Calculated properties

Ba0.5Sr0.5Zr0.25Ti0.75O3/PbTiO3 on SrTiO3(001)
functional: a dielectric-dependent hybrid with spin–orbit coupling
remark: this method failed a lab check: barrier for electrons
electron barrier from the first layer into the second: 0.002 eV

Pm-3n W(110) on P42/mnm TaO2(100)
functional: r²SCAN+rVV10
work of separation: 2.82 J/m²
shortest distance across: 1.99 Å
contact potential: -0.31 eV

YAg(110)/cubic BN(110) Schottky contact
functional: r²SCAN+rVV10 with HSE06 band edges
remark: this method failed a lab check: a barrier's change between two metals on one substrate
electron barrier: 2.82 eV
hole barrier: 2.97 eV

C2/c CaGa4O7(20-1) on P63/mmc WSe2(0001)
functional: r²SCAN+rVV10 with HSE06 band edges
valence offset (film less substrate): -1.84 eV
conduction offset (film less substrate): 1.23 eV

BP(100) with a cubic GaN(100) overlayer, fit 2
functional: HSE
remark: this method missed its lab check
conduction offset (film less substrate): -1.04 eV

monolayer SnSe2 on W(100)
functional: r²SCAN+rVV10 with HSE06 band edges
remark: the sheet didn't stay whole; this method failed a lab check: a barrier's change between two contacts, against spectra
electron barrier: 0.27 eV
hole barrier: 1.165 eV

RuAl₂(001) with a Nb₂O₅(100) overlayer
functional: r²SCAN+rVV10 with HSE06 band edges
valence offset (film less substrate): -3.88 eV
conduction offset (film less substrate): -0.37 eV

ZrH₂(101)/CuGaSe₂(101) Schottky contact
functional: r²SCAN+rVV10 with HSE06 band edges
remark: this method failed a lab check: a barrier's change between two metals on one substrate
electron barrier: 0.42 eV
hole barrier: 0.95 eV

Ir2Si on 4H-SiC(000-1)
functional: r²SCAN
interface energy: 1.15 J/m²

BaAg₅(112̄1)/BeSe(110) stack
functional: r²SCAN+rVV10
remark: this method failed a lab check: work of separation
work of separation: 0.65 J/m²

NbRe on amorphous HfO2
functional: r²SCAN
remark: a learned potential made the glass
work function of the parted electrode: 3.766 eV
unrelaxed work of separation: 2.987 J/m²

RhTe(101̄0)/Fe₃O₄(110) stack
functional: r²SCAN+rVV10
work of separation: 1.00 J/m²
shortest distance across: 2.58 Å
contact potential: -0.18 eV

ZrNi3 on GaSb(110)
functional: r²SCAN
interface energy: 0.74 J/m²

MoIr3 on diamond(001)
functional: r²SCAN with HSE06 band edges
remark: this method failed its lab check
electron barrier: 4.41 eV
hole barrier: 0.89 eV

Au(110)/Sc₂O₃(110) Schottky contact
functional: r²SCAN+rVV10 with HSE06 band edges
remark: this method failed a lab check: a barrier's change between two metals on one substrate
electron barrier: 2.75 eV
hole barrier: 2.94 eV

TiRu(110)/rhombohedral LaAlO₃(112̄0) stack
functional: r²SCAN+rVV10
shortest distance across: 1.89 Å
interface dipole: 1.10 eV

TiAl(101) on SnO2(110) (rutile structure)
functional: r²SCAN+rVV10
remark: this method failed its lab check
work of separation: 2.72 J/m²
work of adhesion (at most twice the metal's surface energy): 2.72 J/m²
contact angle: 71 degrees

Gd₂Ti₂O₇(110)/GaAs(110) stack
functional: r²SCAN+rVV10
work of separation: 0.52 J/m²
shortest distance across: 1.94 Å
interface dipole: -1.62 eV

Al₃Ag/a-HfO₂ interface
functional: r²SCAN
remark: a learned potential made the glass
work function of the parted electrode: 4.187 eV
unrelaxed work of separation: 1.990 J/m²

crystalline MoV/a-HfO₂ interface, with 4.5 O/nm² at the interface
functional: r²SCAN
remark: a learned potential made the glass; this method failed its lab check
effective work function: 4.221 eV

ZrAl₃(001)/MoP(101̄0) stack
functional: r²SCAN+rVV10
work of separation: 2.91 J/m²
shortest distance across: 2.43 Å
contact potential: -1.17 eV

ZrRh₃(100)/Sb₂Se₃(100) stack
functional: r²SCAN+rVV10
remark: this method failed a lab check: work of separation
work of separation: 2.84 J/m²

crystalline Y on amorphous ZrO2 with 4.5 O/nm² between them
functional: r²SCAN with HSE06 band edges
remark: a learned potential made the glass; doubtful
hole barrier: 4.422 eV

SrPd₂(110)/TaC(100) stack
functional: r²SCAN+rVV10
work of separation: 2.29 J/m²
shortest distance across: 2.07 Å
contact potential: 0.16 eV